Calculations on CdZnAsPS6 (P1) with HSE06 (remark: doubtful: it includes the strain energy of another functional's geometry) yield a mixing energy relative to CdZnP2S6 and CdZnAs2S6 in the C2 structure of 2.603 meV per atom.